cubic Y₂O₃ (Ia3̄), La-for-Y substitution (LaY), Wyckoff position 8a at (0, 0, 0), chemical potentials most favourable to the defect by r²SCAN with HSE06 band edges -> formation energy (E_F = E_g/2) 0.28 eV
PbAs2O6 (P-31m), interstitial O by r²SCAN with HSE06 band edges -> unpaired-spin count for q = +1 1, unpaired-spin count for q = 0 0.00, unpaired-spin count for q = -1 1, unpaired-spin count for q = -2 0.00
Ni3Bi2S2 (C2/m), (111) surface, ending in half a plane of Ni over S by r2SCAN -> work function Φ 4.5 eV
CaAtCl (C2/m) by HSE06 -> calculated monolayer bandgap E_g 4.74 eV
KNbS2 (P63/mmc), Cl on S's site by r²SCAN with HSE06 band edges -> E_ZPL (hole capture, initial charge 0) 0.79 eV, E_rel (h⁺ capture at q = 0) 0.26 eV, mean energy of the phonons coupled to hole capture by a centre of charge 0 23 meV, lower bound on the HR factor for hole capture at charge 0 11.3, ΔE_b (classical, nonradiative hole capture, q = 0) 0.27 eV, PL band maximum ħω_max for radiative capture of a VBM hole in charge state 0 0.53 eV
SrMg2Bi2 (P-3m1), (10-11) surface, ending in Mg over Bi, from the bulk band edges by HSE06 -> EA 2.7 eV
wurtzite BeO, H interstitial paired with a B-for-Be substitution (Hᵢ–B_Be) by r2SCAN -> binding energy (positive = bound) for (B_Be-Hᵢ)[+2] formed from B_Be[+1] + Hᵢ[+1] -0.68 eV, binding energy (positive = bound) for (B_Be-Hᵢ)[0] formed from B_Be[+1] + Hᵢ[-1] 1.34 eV, binding energy (positive = bound) for (B_Be-Hᵢ)[-2] formed from B_Be[-1] + Hᵢ[-1] 0.97 eV
Ba₂Ge₂Te₅ (Pna2₁), I-for-Te substitution (ITe), crystallographic site 4a located at 0.08, 0.7, 0.55 by r²SCAN+rVV10 with HSE06 band edges -> E_ZPL (hole capture, initial charge 0) 1.08 eV, E_rel (h⁺ capture at q = 0) 0.26 eV, mean energy of the phonons coupled to hole capture by a centre of charge 0 13 meV, lower bound on the HR factor for hole capture at charge 0 20.5, ΔE_b (classical, nonradiative hole capture, q = 0) 0.65 eV, PL band maximum ħω_max for radiative capture of a VBM hole in charge state 0 0.82 eV
zinc-blende ZnSe (F-43m), vacancy of Se next to interstitial H by r2SCAN -> metastable (0/-1) level relative to the valence band maximum 1.12 eV
Sc₄C₃ (I4̄3d), B-for-C substitution (BC) by HSE06 -> (0/-1) level relative to the valence band maximum 0.00 eV, (0/-1) level's depth below the conduction band minimum 1.01 eV
Ge, F interstitial paired with substitutional Ga (Fᵢ–Ga_Ge) by HSE06 -> binding energy (positive = bound) for (Ga_Ge-Fᵢ)[0] formed from Ga_Ge[-1] + Fᵢ[+1] 0.71 eV, binding energy (positive = bound) for (Ga_Ge-Fᵢ)[-2] formed from Ga_Ge[-1] + Fᵢ[-1] -0.28 eV
Sr₃Cu₂Ga₄ (201̄) (C2/m), outermost layer Cu, subsurface Ga by r2SCAN -> work function Φ 3.7 eV
Si, substitutional S paired with substitutional Al (SSi–AlSi) by HSE06 -> binding energy (positive = bound) for (Al_Si-S_Si)[+1] formed from Al_Si[-1] + S_Si[+2] 1.62 eV, binding energy (positive = bound) for (Al_Si-S_Si)[0] formed from Al_Si[-1] + S_Si[+1] 1.24 eV
ordered Hf₀.₅Zr₀.₅O₂ (Pc), W-for-Hf substitution paired with a Sr-for-Hf substitution (WHf–SrHf), alloy in an ordered configuration by HSE06 (remark: some electrons of Sr_Hf–W_Hf(-6) may be the host's own; Sr_Hf–W_Hf(-6) may not be converged; some electrons of W_Hf(-4) may be the host's own) -> binding energy (positive = bound) for (Sr_Hf-W_Hf)[-6] formed from Sr_Hf[-2] + W_Hf[-4] -0.58 eV
CaSc₂S₄ (Pnma), native Sc interstitial (Scᵢ) by r²SCAN with HSE06 band edges (remark: further charges may be stable) -> PL FWHM (300 K, hole capture, initial charge +2) 0.34 eV
CuNiF₅ (011̄) (P1̄), outermost layer F, subsurface F and CuNiF by r2SCAN -> average surface stress (f_xx + f_yy)/2 (positive in tension) 0.6 N/m
monoclinic HfO₂, native O interstitial paired with a Ti-for-Hf substitution (Oᵢ–Ti_Hf) by HSE06 -> (+2/+1) level relative to the valence band maximum 1.01 eV, (+2/+1) level's depth below the conduction band minimum 4.68 eV, (+1/0) level relative to the valence band maximum 1.19 eV, (+1/0) level's depth below the conduction band minimum 4.49 eV, (0/-2) level relative to the valence band maximum 2.37 eV, (0/-2) level's depth below the conduction band minimum 3.32 eV
LaRh₃Si₂ (Imma), neutral Si-site vacancy (VSi), μ_Si at the Si-rich limit by r2SCAN -> formation energy 3.2 eV
NbTeSe (R3m) by r²SCAN+rVV10 -> absolute value of the spin moment μ_S at the Nb site (SOC included) 0.51 μ_B, total spin magnetic moment with spin-orbit coupling 0.85 μB per formula unit
CrAl₂ (013) (Pnma), outermost layer CrAl₂, subsurface CrAl₂ by r2SCAN -> average surface stress (f_xx + f_yy)/2 (positive in tension) 1.3 N/m
CaRh₂Ge₂ (001) (I4/mmm), outermost layer Ge, subsurface 2 Rh by r2SCAN -> work function Φ 4.7 eV
Ba₂Ni₂ClF₇ (010) (P2₁/m), outermost layer half a plane of F, subsurface Ba₂Ni₂ClF, from the bulk band edges by HSE06 -> valence band maximum below the vacuum level 8.0 eV
CsLiHgS₂ (Cmme), Ba-for-Cs substitution (BaCs) by DD-RSH-CAM -> (+1/-1) level relative to the valence band maximum 3.25 eV, (+1/-1) level's depth below the conduction band minimum 1.16 eV
MoNCl₃ (P1̄) by r²SCAN+rVV10 -> distance to the convex hull 123 meV/atom, cohesive energy (E_coh) 3.84 eV per atom, calculated density 2.93 g/cm^3 [expt.: density 2.93 g/cm³ (X-ray density)]